Simulation summary

## amorphous InGaZnO4 with 6.9 OH per nm², reaction O-H* + WF6 → O-WF5* + HF (first ligand exchange), 1.16 nm² cell
HSE06-D3(BJ)//r²SCAN+rVV10 results
remark: r2SCAN+rVV10 missed its lab check on barriers; a lower path may exist; one patch of a glass that a learned potential made; other bonds change too
energy barrier measured from the adsorbed state: 0.33 eV
ΔETS with reactants at infinite separation as reference: -1.39 eV
backward barrier from the adsorbed products: 0.47 eV
energetic span δE, max(Ej − Ei) with state j after state i, desorption included: 0.78 eV

## an O vacancy with added H near the interface of amorphous HfO2 on amorphous InGaZnO4, 0.0 Å into the amorphous HfO2 from interface 1
DFT-r2SCAN results
remark: one site in one model; one charge is only metastable; the glass itself may hold the carrier; the passivant doesn't stay bonded at the defect; includes a wider rearrangement of the stack; its depth differs with its charge; the same calculation in HSE06 missed its lab check
thermodynamic charge-state transition energy (+3/+1) measured from the valence band top of amorphous InGaZnO4: 2.00 eV

## aqueous cleavage of the Sn-O bond of Sn(OH)3-OZn(OH)(H2O)2 (a cluster model of an oxide of In, Ga, Zn or Sn, such as IGZO or ITO) by HF with H3O⁺, via initial addition of the incoming ligand to the metal, 1 M etchant as a preformed complex, 3 added explicit waters
LC-ωPBE-D3(BJ)/SMD//B3LYP-D4 results
remark: this method missed its lab check; includes the metal's uptake of water; the metal may hold too few waters; forms with a further bridge, which can be much lower, were left out
reactant-complex free energy at 25 °C, referenced to the free reactants: -129.5 kJ mol⁻¹
Gibbs free energy of the first transition state (Sn-F bond formation) relative to the separated reactants at 25 °C: -112.6 kJ mol⁻¹
Gibbs free energy at 25 °C of intermediate Int1 (after the metal binds a new ligand other than water, before bond cleavage) referenced to the infinitely separated reactants: -174.2 kJ mol⁻¹
Gibbs free energy change from the isolated reactants to the second transition state (involving 2 H transfers) at 25 °C: -138.5 kJ mol⁻¹
Gibbs free energy change at 25 °C from the separated reactants to the second intermediate, with the bond intact and a new non-water ligand on the metal center: -137.4 kJ mol⁻¹
relative free energy of the product complex (PC) at 25 °C, with the sum of the isolated reactants set to zero: -150.9 kJ mol⁻¹

## CH2NH2 on Al-terminated Al3Ti(110)
r²SCAN+rVV10//rev-vdW-DF2 results
remark: the same calculation in rev-vdW-DF2 missed its lab check
ΔE_form with CH4, NH3 and H2 gases as the energy reference: 0.59 eV

## Pt(111) clean surface, reaction Ru(dmbd)(CO)3 → Ru(dmbd)(CO)2* + CO* (dissociative adsorption; dmbd = 2,3-dimethylbutadiene), cell cross-section 1.07 nm² parallel to the surface
r²SCAN+rVV10 results
remark: not checked against measurements; its electronic state is in doubt
energy of adsorption before reaction, with negative values for bound states: -3.08 eV
E_rxn (product vs. separated reactants): -3.73 eV
reaction energy at the most stable site found, from separated reactants to product: -4.36 eV

## α-gallia, P atom occupying an O lattice site (P_O)
DD-RSH-CAM results
closest phosphorus–oxygen distance, charge state +3: 1.63 Å
phosphorus displacement from the lattice site in the +3 charge state: 1.36 Å
closest phosphorus–oxygen distance, charge state +1: 1.69 Å
phosphorus displacement from the lattice site in the +1 charge state: 0.87 Å
closest phosphorus–gallium distance, charge state -1: 2.16 Å
phosphorus displacement from the lattice site in the -1 charge state: 0.06 Å

## an O vacancy holding one H in amorphous In-Ga-Zn oxide (In:Ga:Zn = 1:4:1), charge -1, with H bonded to Zn at 1.68 Å, Ga at 1.73 Å, and 2.42 Å from the nearest O
DFT-r2SCAN results
remark: a learned potential made the glass; this method's wavenumbers just missed their lab check
maximum harmonic vibrational wavenumber of H: 1619 1/cm
net charge on H by Bader partitioning: -0.49 e

## Ir growth on Ir(111) by thermal ALD with the Ir(C2H4)2(acac)–CH3CH2I–H2 pulsing sequence, doses: 10 Pa for 2 s then 100 Pa for 10 s then 100 Pa for 10 s, with 5 s purges, acac: acetylacetonate
a mean-field microkinetic model on rev-vdW-DF2 (worse than guessing on published processes) results
remark: this model missed its lab check; the model has no sink for the precursor's carbon, so any that stays limits growth; no growth of Ir, with solid C favoured; that may be false, as this functional puts deposition too far uphill; not yet steady
net Ir gain per ALD cycle at a substrate temperature of 100 °C: 0.034 atoms/nm²

## gaseous V(NMe2)4, name: tetrakis(dimethylamido)vanadium
r²SCAN-D4//ωB97X-D3(BJ) results
remark: not checked against measurements
vertical ionisation energy (VIE): 6.25 eV
adiabatic IP: 5.51 eV
adiabatic electron affinity (EA_a): 0.25 eV
vertical electron detachment energy of the anion: 0.63 eV

## amorphous indium-zinc oxide (1:1 In:Zn), In atom (with a share of the trapped electrons; neighbours O at 2.17, 2.18, 2.19, 2.49 and 2.53 Å; nearest metal Zn at 2.98 Å; 1.95 Å from the defect) at an O vacancy (charge 0; the missing O was bonded to 2 In and 2 Zn; nearest metals Zn at 1.6 Å, In at 2.0 Å, Zn at 2.1 Å, In at 2.3 Å and Zn at 3.4 Å)
r²SCAN ΔSCF results
remark: not checked against measurements; a learned potential made the glass; it may ionize in a larger cell
ΔBE(In 3d) relative to the In mean in the defect-free film: -0.05 eV

## a shorted capacitor of wurtzite GaN (0001) between Rh(111) electrodes, 8 cation planes thick, fcc Rh strained to fit the film, abrupt single-domain model, planes counted from the interface that the polarization points away from
r²SCAN+rVV10 results
remark: not checked against measurements
layer-resolved out-of-plane cation–anion polar shift (cation layer 7): 0.64 Å
layer-resolved out-of-plane cation–anion polar shift (cation layer 8): 0.70 Å

## reaction SiClI2* → SiI2* + Cl* on Ru/Si-terminated CsCl-type RuSi(110)
harmonic transition-state theory on RPBE//rev-vdW-DF2 results
remark: the saddle is mainly another motion than the bond's breaking
log10 of the rate constant of the forward reaction in s⁻¹ at 200 °C: 2.0
log10 of the rate constant of the forward reaction in s⁻¹ at 300 °C: 3.9
log10 of the rate constant of the forward reaction in s⁻¹ at 400 °C: 5.3
log10 of the site-normalized backward rate constant in s⁻¹ at unit coverages, 300 °C: 12.6

## the reaction cyclo[C(CH2CH3)(SiI3)CHCHCHCH]* → cyclo[C(CH2CH3)(SiI2)CHCHCHCH]* + I* on Si-terminated NiSi2(111)
RPBE//rev-vdW-DF2 results
remark: the barrier may be too low, as DFT didn't follow the whole path
energy of the activated complex relative to the reactant in the gas phase: 1.43 eV

## clean Ru(0001) surface, reaction Ru(dmbd)(CO)3 → Ru(dmbd)(CO)2* + CO* (Ru(dmbd)(CO)3 = tricarbonyl(2,3-dimethylbutadiene)ruthenium) at a full inhibitor layer of (dimethylamino)trimethylsilane (bound by SiMe3(NMe2) → SiC5H14N* + ½ H2; 1.9 per nm²), less one molecule per cell,, 1.57 nm² surface unit cell, gas-phase pressure of 10 Pa
transition-state theory on r²SCAN+rVV10 results
remark: not checked against measurements; from a constrained structure, not a true saddle; with estimated vibrations
Arrhenius activation energy of the surface reaction starting from the adsorbed state at 250 °C: 0.18 eV
log10 of the forward prefactor in s⁻¹ at 250 °C, with the adsorbed state as the initial state: 13.1
log10 of the rate constant from the adsorbed state in s⁻¹ at 250 °C: 11.4
log10 of the rate constant of the reverse reaction in s⁻¹ at 250 °C: 8.1
log₁₀ of the forward reaction rate per surface site (s⁻¹) at 250 °C, back reaction ignored: 4.1

## orthorhombic Lu3Cu4Ge4 (Immm), r²SCAN geometry, a < b < c setting
DFT-PBEsol results
Sharvin conductance per unit area through the (111) plane: 0.306 ×10¹⁵ S/m²

## H-covered Si(001)-2×1, reaction Si2H6(g) + H* → SiH3* + SiH4(g) (exchange with a surface group; the molecule's Si atom gives one of its own H atoms to the leaving group, and takes the surface's) at a surface Si atom, cell cross-section 2.36 nm² parallel to the surface
r²SCAN+rVV10 results
lower bound on ν_imag at the transition state: 50 1/cm

## rutile magnesium difluoride (P42/mnm), Sn atom occupying a Mg lattice site (Sn_Mg)
G₀W₀@r²SCAN + r²SCAN relaxation energies results
remark: the host's gap may be too narrow; not converged with the cell's size; not checked against measurements
(0/−1) acceptor level above the valence band: 11.13 eV

## wurtzite AlN with Mg on 16.7% of the cation sites and Ta on 8.33% of the cation sites, (0001) film at +1% biaxial strain, one quasi-random Al36Mg8Ta4N48 cell, single domain
DFT-PBEsol results
remark: the same calculation in r2SCAN+rVV10 missed its lab check
piezoelectric strain coefficient d33,f of a clamped thin film, normal to the film plane: 9.46 pm/V

## clean (001)-oriented C54 TiSi2 surface, Ta atom (in C8H24N4Ta; bonded to 4 N, and to 2 Si of the surface) of reacted Ta(NMe2)5 (split into C8H24N4Ta (on Si and Ti) and C2H6N (on Ti)), coverage = 0.64/nm2
PBEsol ΔSCF on r²SCAN+rVV10 geometries results
remark: not checked against measurements; the thin slab distorts; the surface is metastable, as it has a lower form; other products may be lower; less sure for a transition metal in a compound
core-level Ta 4f7/2 binding-energy shift (relative to Ta bonded to 5 N in gaseous Ta(NMe2)5, after adding the adsorbate-free surface's work function): -1.69 eV

## gas-phase dissociation Al(iBu)3 → Al(iBu)2 + iBu
r²SCAN-D4//ωB97X-D3(BJ) results
remark: not checked against measurements
bond dissociation energy D_0: 3.09 eV

## diamond-cubic Ge (Fd-3m), As on Ge's site next to interstitial O, in its lowest form at each charge
DFT-HSE06 results
lowest principal value of the elastic dipole tensor for q = +1, EF = E_VBM (positive = expansive): 2.8 eV
intermediate principal value of the elastic dipole tensor (positive = expansive) for charge state +1, Fermi level at the VBM: 3.5 eV
largest elastic dipole eigenvalue at charge +1, Fermi energy at the valence-band maximum (positive if the lattice expands): 14.6 eV

## gas-phase reaction Ti(NMe2)4(NCMe) → Ti(NMe2)4 + MeCN, NCMe: acetonitrile
ωB97M(2)//PBE0-D3(BJ) results
remark: not checked against measurements; a ligand is only loosely held
ΔH_diss(298 K) of the bond: 18.9 kJ mol⁻¹

## RuCp2 adsorbed on GaN(0001), with NH2 on three in four of the top Ga atoms and NH3 on the rest, coverage 0.95 per nm², intact
r²SCAN+rVV10 results
remark: the slab has an unscreened polarization field
q_ads (Bader, net): -0.02 e
vacuum-level change caused by the adsorbate: -0.06 eV

## orthorhombic NiSi (nickel monosilicide) (Pnma), (110) facet, outer planes as cut: Si/Ni2/Si/Si at depths of 0.0/0.5/1.0/1.4 Å, axes: 5.2 × 3.4 × 5.6 Å
rev-vdW-DF2 results
remark: not checked against measurements
workfunction: 4.88 eV
expt.: NiSi (Pnma): work function 4.82 eV